DFT results

zinc-blende GaAs (F-43m), interstitial W, charge +1, spin 1/2, about C3v symmetry
functional: PBEsol on HSE06 geometries
net spin on all the As atoms: 0.28 electrons
net spin on all the Ga atoms: 0.11 electrons
net spin on all the W atoms: 0.61 electrons